| formula | space group | case | method | remark | result | lab value |
|---|---|---|---|---|---|---|
| WMoS<sub>3</sub>Te | Pm | free-standing 2D crystal, 2-layer | r²SCAN+D3(BJ) | doubtful | electron affinity 5.33 eV | - |
| orthorhombic NiGe | - | (010)-oriented surface, slab thickness = 3.5 Å | PBEsol | - | work function Φ 4.92 eV | - |
| Ba<sub>2</sub>LaNbO<sub>6</sub> | C2/m | (010)-oriented surface, slab thickness = 12.3 Å | AM05 | - | calculated E<sub>gap</sub> 3.03 eV | - |
| NiSi | Pmmn | (010) surface, 6.5 Å film | LDA (VWN) | - | total density of states (TDOS) at E<sub>F</sub> 0.322 states/eV per atom | - |
| CsRbNa<sub>4</sub>B<sub>2</sub>O<sub>6</sub> | Pmm2 | - | PBE | - | density 3.457 g/cm3; average nearest-neighbour interatomic distance 1.899 Å; lattice constant a 5.801 Å; unit-cell parameter b 6.265 Å; unit cell dimension c 5.657 Å; Cs–neighbour distance averaged over the 24 closest atoms 3.353 Å | - |
| NiFe | P-6m2 | (11-20) surface, 7.4 Å film | PBEsol | - | net magnetization 1.66 μB/atom | - |
| Sb<sub>4</sub>Se<sub>3</sub>Te<sub>3</sub> | C2/m | (010)-oriented surface, slab thickness = 8.3 Å | PBE | - | surface energy 0.18 J/m^2 | - |
| Mg<sub>3</sub>CuAg<sub>4</sub> | C222 | - | PET-OMAD-S (machine-learned potential) | - | transverse wave speed c<sub>T</sub> in a polycrystalline solid 1.995 km s⁻¹; Debye temperature derived from elastic moduli 261.5 K | - |
| PtNiCu<sub>2</sub> | Pmm2 | (110)-oriented surface, slab thickness = 6.3 Å | PBEsol | - | average nearest-neighbour interatomic distance 2.512 Å; slab thickness between the outermost nuclei 4.271 Å; shortest interatomic distance d<sub>min</sub> 2.470 Å | - |
| B<sub>4</sub>P<sub>3</sub>N | Pm-3m | - | GFN1-xTB (tight binding) | - | K<sub>0</sub> 208 GPa | - |
| Sb2Te3 | R-3m | sheet, 1 layer | PBE+D3(BJ) | - | electron affinity 4.14 eV | - |
| LiAsSe<sub>2</sub> | C2/m | (110)-oriented surface, slab thickness = 16.3 Å | HSE06+D3(BJ) | - | E<sub>vac</sub> − E<sub>VBM</sub> 5.32 eV | - |
| matlockite-type BiOI | - | free-standing 2D crystal, 2-layer | rev-vdW-DF2 | - | electron affinity 4.96 eV | - |
| rutile WO2 | P42/mnm | (110) surface, 7.0 Å film | r2SCAN | - | work function Φ 5.47 eV | WO2 (P21/c): work function = 4.95 eV |
| honeycomb Na<sub>2</sub>IrO<sub>3</sub> | - | neutral O monovacancy (V<sub>O</sub>) (site 2 of 2), 36-atom simulation cell, with respect to the elemental phases | r2SCAN | doubtful: it includes the strain energy of another functional's geometry | ΔE<sub>f</sub> 3.70 eV | - |
| Te<sub>5</sub>Se | P2 | (100)-oriented surface, slab thickness = 11.6 Å | PBEsol+D3(BJ) | doubtful: it includes the strain energy of another functional's geometry | surface energy 0.91 J/m^2 | - |